| formula | symmetry | functional | density of electronic states at εF [per eV per atom] |
|---|---|---|---|
| Ga4 Ir2 Y1 Zr1 | Amm2, no. 38 | r²SCAN | 0.55 |